1. α-Al₂O₃, S_O, charge 0, atom: Al with 5 O at 1.80 to 2.07 Å and 1 S at 2.10 Å, 2.1 Å from the defect: r²SCAN ΔSCF (remark: such values missed their lab check, which had only other elements) Al 2p core-level binding energy shift from the defect-free crystal -0.51 eV, Al 2p initial-state CLS vs. defect-free bulk -0.29 eV, core-hole screening component of the aluminum 2p XPS chemical shift vs. the defect-free crystal -0.22 eV
2. 2H-AlN, Sb_N, charge 0, atom: Al with 4 N at 1.92 to 1.94 Å, 3.1 Å from the defect: HSE06 ΔSCF on r²SCAN geometries (remark: such values missed their lab check, which had only other elements) Al 2p core-level binding energy shift from the defect-free crystal 0.38 eV
3. amorphous SiO₂ with an amorphous Al₂O₃ overlayer, Al atom (bonded to 1 H at 1.66 Å and 5 O at 1.84 to 2.23 Å; bonded to the added H; 2.0 Å into the amorphous Al2O3 from the interface) at interstitial H (charge -1; 1.5 Å into the amorphous Al2O3 from the interface) in a stack: r²SCAN ΔSCF on HSE06 geometries (remark: atoms' shifts narrowly missed their lab check; one small model of the interface; the frozen core made Al's shifts 12% off in test molecules) Al 2p core-level shift with respect to the mean binding energy in the interior of a-Al₂O₃ without the defect -0.57 eV